Compound  Space group  Functional  Remark  Enthalpy of mixing ΔH_mix from the Pmm2 end members In5P3S3 and Tl5P3S3 [meV per atom]
Tl3In2P3S3  Pmm2, No. 25  B1WC  doubtful: it includes the strain energy of another functional's geometry  4.999